r2SCAN+U+rVV10 run on C14H30CoN2O16(100) surface (P-1), top layer O, then O and CH4O, from the bulk band edges finished: conduction band minimum below the vacuum level = 3.17 eV
hybrid DFT (HSE06) run on monoclinic Gd2O3 (C2/m), (20-1) surface, ending in O over O and 2 Gd, from the bulk band edges finished: conduction band minimum below the vacuum level = 1.69 eV [observed: Gd2O3 (Ia-3): electron affinity 2.5 eV]
r2SCAN+U run on Fe2O5Te(001) surface (P21/c), top layer O, then O and Fe, from the bulk band edges finished: conduction band minimum below the vacuum level = 4.73 eV
r2SCAN+rVV10 run on C16H6O8Zn2(110) surface (C2/c), top layer O, then O and H, from the bulk band edges finished: conduction band minimum below the vacuum level = 3.08 eV
DFT (r2SCAN) run on TaInSr2O6(10-1) surface (P21/c), top layer O, then O and O, from the bulk band edges finished: conduction band minimum below the vacuum level = 1.88 eV
hybrid DFT (HSE06) run on Mg2BaO3(011) surface (Immm), top layer a half layer of Ba, then O, from the bulk band edges finished: conduction band minimum below the vacuum level = -0.56 eV
DFT (r2SCAN) run on Ba2Pd(AsO4)2 (C2/m), (001) surface, ending in O over O and Ba, from the bulk band edges finished: conduction band minimum below the vacuum level = 3.53 eV
hybrid DFT (HSE06) run on CdHgTe2(10-1) surface (Cm), top layer CdHgTe2, then CdHgTe2, from the bulk band edges finished: conduction band minimum below the vacuum level = 4.76 eV
hybrid DFT (HSE06) run on Mg2OSe(001) surface (Pmmn), top layer MgSe, then O, from the bulk band edges finished: conduction band minimum below the vacuum level = 2.27 eV
hybrid DFT (HSE06) run on NaRbO(001) surface (P4/nmm), top layer Rb, then O, from the bulk band edges (remark: The ionisation energy lies outside the usual range, so it may be wrong) finished: conduction band minimum below the vacuum level = -1.57 eV
hybrid DFT (HSE06) run on Ba4MnTaO8 (Cmmm), (111) surface, ending in O over 2 Ba, from the bulk band edges finished: conduction band minimum below the vacuum level = 0.85 eV
hybrid DFT (HSE06) run on columbite cobalt niobate(110) surface, top layer O, then O and CoNb, from the bulk band edges finished: conduction band minimum below the vacuum level = 3.37 eV
hybrid DFT (HSE06) run on Mg2SrP2(0001) surface (P-3m1), top layer Mg, then P, from the bulk band edges finished: conduction band minimum below the vacuum level = 2.07 eV
hybrid DFT (HSE06) run on 2H delafossite copper indium oxide(10-11) surface, top layer a half layer of In, then O, from the bulk band edges finished: conduction band minimum below the vacuum level = 3.22 eV
r2SCAN+rVV10 run on stannite-type ZnCu2SiTe4(110) surface, top layer ZnSiTe2, then Cu2Te2, from the bulk band edges finished: conduction band minimum below the vacuum level = 4.46 eV
hybrid DFT (HSE06) run on BiO2 (bismuth dioxide) (C2/c), (110) surface plane, top layer a half layer of Bi, then O, from the bulk band edges finished: conduction band minimum below the vacuum level = 3.95 eV
r2SCAN+rVV10 run on InSbS3(001) surface (Pnma), top layer S, then Sb, from the bulk band edges finished: conduction band minimum below the vacuum level = 4.57 eV
hybrid DFT (HSE06) run on Sr8N4S (F-43m), (100) surface, ending in 2 Sr over 2 N, from the bulk band edges finished: conduction band minimum below the vacuum level = 1.66 eV
DFT (r2SCAN) run on LaP5 (lanthanum pentaphosphide) (P21/m), (001) surface plane, top layer La, then P, from the bulk band edges finished: conduction band minimum below the vacuum level = 3.20 eV
DFT (r2SCAN) run on PtS (platinum(II) sulfide) (P42/mmc), (001) surface plane, top layer a half layer of Pt, then S, from the bulk band edges finished: conduction band minimum below the vacuum level = 5.16 eV
r2SCAN+rVV10 run on Rb2Se3(010) surface (Cmc21), top layer Rb, then Rb and 2 Se, from the bulk band edges finished: conduction band minimum below the vacuum level = 2.35 eV
r2SCAN+rVV10 run on Al2BaSe4(011) surface (Cccm), top layer 2 Se, then BaAl2, from the bulk band edges finished: conduction band minimum below the vacuum level = 2.90 eV
hybrid DFT (HSE06) run on MoYB4(010) surface (Pbam), top layer B, then B and Y, from the bulk band edges finished: conduction band minimum below the vacuum level = 4.07 eV
hybrid DFT (HSE06) run on Zr3GeO8(001) surface (I-42m), top layer 2 O, then ZrGe, from the bulk band edges finished: conduction band minimum below the vacuum level = 2.91 eV
r2SCAN+rVV10 run on Ba2GeTe2S2 (P21/m), (001) surface, ending in Ba over Te and 2 S, from the bulk band edges finished: conduction band minimum below the vacuum level = 2.55 eV
hybrid DFT (HSE06) run on Ta4Rh5Sb5 (I-4), (312) surface, ending in Ta2RhSb3 (out of Ta4Rh3Sb4) over Rh (out of RhSb) and Rh, from the bulk band edges finished: conduction band minimum below the vacuum level = 3.53 eV
r2SCAN+U run on Fe2Rb8O7(110) surface (P21/c), top layer Rb, then O and Rb, from the bulk band edges finished: conduction band minimum below the vacuum level = 0.07 eV
hybrid DFT (HSE06) run on rhodium(III) oxide(II), (001) surface plane, top layer a half layer of O, then O and Rh, from the bulk band edges finished: conduction band minimum below the vacuum level = 4.86 eV
hybrid DFT (HSE06) run on Al4Sr3O9(010) surface (P-1), top layer Sr, then O, from the bulk band edges finished: conduction band minimum below the vacuum level = 0.13 eV
DFT (r2SCAN) run on pucherite (BVO), (010) surface plane, top layer 2 O, then Bi, from the bulk band edges finished: conduction band minimum below the vacuum level = 4.85 eV
r2SCAN+rVV10 run on Rb2TeSe2(010) surface (Cmc21), top layer Rb, then Rb and 2 Se, from the bulk band edges finished: conduction band minimum below the vacuum level = 2.19 eV
DFT (r2SCAN) run on La3Ni2O7 (bilayer lanthanum nickelate) (Cmcm), (511) surface plane, top layer 5 O, then La6Ni4O4, from the bulk band edges finished: conduction band minimum below the vacuum level = 4.58 eV